Simulation summary

compound  symmetry  method  cell volume per atom [Å³ per atom]
Al₂PAs  R3m  WC  22.0